Al3PSb2 (Imm2) by PBEsol => average volume per atom 25.9 Å3/atom
Au2MgZnAs2 (P-4m2) by r2SCAN (remark: doubtful: it relaxed to a cell whose proportions differ from the given one's by over 8%) => average volume per atom 19.8 Å3/atom
La2PtCu3 (Pmm2) by BEEF-vdW => average volume per atom 21.9 Å3/atom
NaGaAs (C2/m), at 1.5 GPa by r2SCAN => average volume per atom 22.3 Å3/atom